Calculated properties

Compound	Space group	System	Theory	Unit-cell edge length a [Å]	Length of lattice vector b [Å]	c lattice constant [Å]	Mass density [g/cc]	Average nearest-neighbour interatomic distance [Å]	Shortest center-to-vertex distance in the Zr coordination polyhedron [Å]
HfZr2TiO8 (hafnium zirconium titanium oxide)	Pm	+2.4% axial strain in the [100] direction	PBEsol	6.498	3.954	9.234	3.758	1.937	1.945